DFT results

Within LDA, a nanosheet of Sb2Te3 (diantimony tritelluride) (R-3m, no. 166) (3 layers) is found to have an ionization potential of 4.85 eV.